Simulation summary

wurtzite gallium nitride (space group P6_3mc), N(i)–Al(Ga) center, charge 0, spin 1/2, about C1 symmetry, nucleus: Ga with 4 N at 1.91 to 1.95 Å, 5.38 Å from the atom with the most spin
functional: r2SCAN on HSE06 geometries
quadrupole coupling eQVzz/h of ⁶⁹Ga: 6.31 MHz
net spin on the atom (in its Voronoi cell): 0.002 electrons